ThSi2-type uranium disilicide by r2SCAN -> average energy of a set of vacancies 0.94 eV
Y6RuZn5 (space group #65) by r2SCAN -> average energy of a set of vacancies 1.43 eV
Y5Pt2Bi (space group I4/mcm) by r2SCAN -> average energy of a set of vacancies 1.07 eV
Ti2Ni3Ge (space group #194) by r2SCAN -> average energy of a set of vacancies 1.71 eV